one HCl molecule on free-standing graphene with a six-atom hole (one ring) | rev-vdW-DF2 on r2SCAN+rVV10 geometries (remark: r2SCAN+rVV10 missed its lab check on the few such cases measured; one such state, which may not be the lowest) | E(dissociated, chemisorbed) − E(free gas + sheet) -4.98 eV
one Xe atom on free-standing monolayer h-BN with a 16-atom hole (four rings, fused as in pyrene) whose 10 rim atoms each carry one H, side-asymmetric relaxed defect, upper side defined by convention | rev-vdW-DF2 on r2SCAN+rVV10 geometries (remark: r2SCAN+rVV10 missed its lab check on the few such cases measured; partly strain, at r2SCAN+rVV10's lattice constant; only a gas that has settled in a well meets a barrier) | permeation transition-state energy relative to the gas phase -0.091 eV